Pb3SnGe4Te8 in R3m / r²SCAN+rVV10 / formation energy -0.21 eV per atom